Computed values

Within HLE16, Ca4Bi2O in I4/mmm (+3.6% shear strain between [001] and [100]) is found to have a computed smallest direct gap of 1.376 eV.
Ti8AsP3Sb4 in I4/mmm was studied in PBEsol, where its density of states within about 0.4 eV of the Fermi level equals 0.620 states/eV per atom.
Within PBEsol, Zr$_5$Ga$_2$C$_3$ in R$\bar{3}$m, #166 is found to have a density of states within about 0.2 eV of the Fermi level of 0.309 states/eV per atom, a shear modulus (Hill average) of 103.2 GPa, a Young's modulus (Hill average) of 250.8 GPa, an elastic constant C11 of 309.4 GPa, an elastic constant C12 of 81.13 GPa and an elastic constant C13 of 76.11 GPa.
Within BEEF-vdW, CuPb$_5$ in P4/mmm, #123 is found to have a volume of 29.6 Å³ per atom.